Q: What does PBE give for manganese nickel nitride in P4/mmm (+1% uniaxial deformation along [110], cell otherwise fixed)?
A: The net magnetic moment μ is 0.94 μB/atom.